Computed values

r2SCAN on HSE06 geometries gives Al-site Sc complexed with Al-site Ca in wurtzite aluminium nitride in P63mc, no. 186 (charge +1, spin 1, about Cs symmetry, nucleus: Sc with 4 N at 2.02 to 2.08 Å, part of the defect, 4.7 Å from the atom with the most spin) (remark: transition-metal guests' couplings missed their lab check) an isotropic ⁴⁵Sc hyperfine coupling a of -0.12 MHz and an axial ⁴⁵Sc hyperfine coupling b (A∥ = a + 2b) of 0.03 MHz. r2SCAN on HSE06 geometries predicts that Sc on Hf's site next to W on Hf's site in HfZrO4 in Pc (polar orthorhombic phase, Hf and Zr in alternate (001) planes, charge 0, spin 1/2, about C1 symmetry, nucleus: Sc with 7 O at 2.06 to 2.49 Å, part of the defect, 3.57 Å from the atom with the most spin) (remark: transition-metal guests' couplings missed their lab check) has an isotropic ⁴⁵Sc hyperfine coupling a of -0.39 MHz and an axial ⁴⁵Sc hyperfine coupling b (A∥ = a + 2b) of 0.36 MHz.